First-principles data

formula	space group	case	functional	remark	result
CdCoC2O6	R-3	neutral F interstitial, 40-atom cell, from the pure elements	r2SCAN	doubtful	E_form -0.2 eV
CoPt	P4/nmm	(001) surface, 21.7 Å film	LDA	-	D(E) averaged from about 0.2 eV below to about 0.2 eV above EF 1.151 states/eV per atom; spin polarisation in the vicinity of the Fermi level -42.76 %; largest single-site spin moment (m_max) 1.780 μ_B
NpTe	Pm-3m	Se substitutional on Te, 1 in every 16 substituted	HISS	-	net μ_spin per cell 78.4 μ_B; largest single-site spin moment (m_max) 4.187 μ_B
TiBaO₃	C222₁	Cs substitutional on Ba (site 1 of 2), 1 in every 6 substituted	HSE06	doubtful: it includes the strain energy of another functional's geometry	ΔE_sub 5.7 eV
Ni₂HfSi₂	P4/nmm	(100) surface, film 7.4 angstroms in thickness	PBEsol	-	E_surf 2.3 J m-2
Nb₂TiGe₂	P4/mbm	-	PET-MAD-S 1.6 (machine-learned potential)	-	average volume per atom 16 A^3/atom
RbLiBr2	P4/nmm	-	PBEsol	-	average electron effective mass 0.36 m₀
In₃AuNi₂Y₃	P-62m	(10-10) surface, film 19.5 angstroms in thickness	r2SCAN	-	electron work function 3.5 eV